First-principles data

- SiS (silicon monosulfide) [Cmc21]: rev-vdW-DF2 average volume per atom 22.1 Å^3/atom
- Au3In4Sn2 [I-4m2], (100) surface, 4.6 Å film: r²SCAN average nearest-neighbor distance 2.814 Å, film thickness (nucleus to nucleus) 3.515 Å, shortest nearest-neighbor distance 2.782 Å
- HfS3 [P21/m], Ru substituting for S (site 2 of 3), 8.33% Ru: vdW-DF2 total spin magnetic moment of the cell 2 Bohr magnetons, largest on-site spin moment 1.300 Bohr magnetons
- antiferrodistortive strontium titanate, point defect Y(Ti), sublattice concentration 1/8: HSE (remark: doubtful: it includes the strain energy of another functional's geometry) substitution energy E_sub 3.68 eV
- HfSnO4 [I41/amd]: GGA-PBEsol average volume per atom 12.9 Å^3/atom
- ScAg3AsPO8 [Cm]: rSCAN (remark: doubtful: it includes the strain energy of another functional's geometry) formation energy per atom -1.72 eV/atom
- WGe2 (tungsten digermanide) [I4/mmm], (101) surface, film thickness 6.1 Å: HSEsol (remark: doubtful: it includes the strain energy of another functional's geometry) surface energy σ 2.08 J/m²
- BaMgAsH(101) surface [P4/nmm], film thickness 11.9 Å: LDA ionization energy 4.86 eV
- LuPdAl [P31m], Ni substituting for Pd (6-fold site), 1 in 9: GGA-PBEsol substitution energy E_sub 0.67 eV
- Cu2GeS3 (copper germanium sulfide) [Cm]: r2SCAN+D3(BJ)-ATM density of states within about 0.4 eV of the Fermi energy 0.100 states/eV per atom
- LaO2 [Amm2]: TM computed minimum direct band gap 3.065 eV
- Ra2YMoO6 [Fm-3m]: r²SCAN cell length a 8.475 Å